1. CdIr3 (Imm2): r2SCAN+rVV10 density of electronic states g(E) within roughly 0.4 eV on either side of the Fermi level 0.683 states/eV per atom
2. orthorhombic V8NiPd (Cmmm): r2SCAN+rVV10 density of electronic states g(E) within roughly 0.4 eV on either side of the Fermi level 1.225 states/eV per atom
3. rhombohedral Ca2PtBi3 (R32): hybrid DFT (HSE06) density of electronic states g(E) within roughly 0.4 eV on either side of the Fermi level 0.359 states/eV per atom, highest Γ-point phonon frequency of the simulation cell 187.6 1/cm
4. BaCa4Mg (P4/mmm): HSE03 density of electronic states g(E) within roughly 0.4 eV on either side of the Fermi level 0.961 states/eV per atom
5. tetragonal Ti3WAl2 (P4/mmm): optB86b-vdW density of electronic states g(E) within roughly 0.4 eV on either side of the Fermi level 0.742 states/eV per atom
6. Zn9Al2Ga (P-1): HISS density of electronic states g(E) within roughly 0.4 eV on either side of the Fermi level 0.236 states/eV per atom, alloy formation enthalpy from the C2/m parent compounds Zn3Al and Zn3Ga 0.848 meV/atom
7. tetragonal ordered Co2NiAl0.5In2.5 (I4/mmm): PBEsol+SOC density of electronic states g(E) within roughly 0.4 eV on either side of the Fermi level 0.686 states/eV per atom
8. rhombohedral MgScCu3Ag (R3m): DFT (PBEsol) density of electronic states g(E) within roughly 0.4 eV on either side of the Fermi level 0.522 states/eV per atom, VRH shear modulus G 50.38 GPa, Hill-averaged Young's modulus 131.1 GPa, highest Γ-point phonon frequency of the simulation cell 297.8 1/cm, alloy formation enthalpy from the F-43m parent compounds MgScCu4 and MgScAg4 25.57 meV/atom, Hill-averaged Poisson ratio 0.301